DFT results

fluorinated (-111) facet of m-HfO<sub>2</sub> carrying 18.3 F per square nanometre, etch step HBr(g) → Br (on 1 Hf) + H (on 1 O), with the surface's Hf-F and Hf-F formed, and O-Hf and Hf-F parted (HBr splitting its H-Br bond, starting over Hf and O), surface unit cell of 1.31 nm² by r2SCAN+rVV10 (remark: the saddle covers only a later part of the step; the surface is metastable, as it has a lower form) => ΔZPE of activation from the adsorbed state -0.04 eV, zero-point correction to the apparent activation barrier, measured from the separated reactants 0.00 eV
amorphous SiO2 of ordinary density, built by bond switching, one HCl molecule, at one cell's lowest site, centred 2.74 Å from the nearest atom of the undisturbed glass, closest contact H to O 1.74 Å by r2SCAN on r2SCAN+rVV10 geometries (remark: not checked against measurements; the glass is a bond-switching model) => solution energy E<sub>sol</sub> (gas-phase reference, negative = bound) -0.11 eV